| Crystal | Symmetry | Case | Functional | Remark | Average high-frequency dielectric constant | Directionally averaged long-wavelength refractive index |
|---|---|---|---|---|---|---|
| LaScS$_{3}$ | Cmcm, no. 63 | on the lattice of LaYS3 | DFT-PBEsol | doubtful | 8.271 | 2.876 |